## O adsorbed on clean GaAs(110), coverage 8.9 nm⁻², reaction H2O(g) → O(surface) + H2(g), 1.35 nm² supercell
rev-vdW-DF2//r2SCAN+rVV10 results
remark: r2SCAN+rVV10 missed its lab check on metals; a rebuilt layer, which a real surface needn't reach
mean reaction energy (from zero up to this coverage): -0.06 eV

## initially clean Ag(111) after adsorption of 13.9 Br atoms per nm², reaction HBr(g) → Br(surface) + 1/2 H2(g), 0.86 nm² supercell
r2SCAN+rVV10 results
remark: this method missed its lab check; a rebuilt layer, which a real surface needn't reach
mean reaction energy (from zero up to this coverage): -0.82 eV

## I adsorbed on clean InP(110), coverage 10.9 nm⁻², reaction 1/2 I2(g) → I(surface), 1.47 nm² supercell
RPBE//r2SCAN+rVV10 results
remark: r2SCAN+rVV10 missed its lab check on metals; a rebuilt layer, which a real surface needn't reach
mean reaction energy (from zero up to this coverage): -0.48 eV
mean reaction energy (from 8.2 per nm² up to this coverage): 0.15 eV

## initially clean Ir(100) after adsorption of 13.6 Br atoms per nm², reaction 1/2 Br2(g) → Br(surface), 1.18 nm² supercell
rev-vdW-DF2//r2SCAN+rVV10 results
remark: r2SCAN+rVV10 missed its lab check; a rebuilt layer, which a real surface needn't reach
mean reaction energy (from zero up to this coverage): -1.16 eV
mean reaction energy (from 10.2 per nm² up to this coverage): -0.28 eV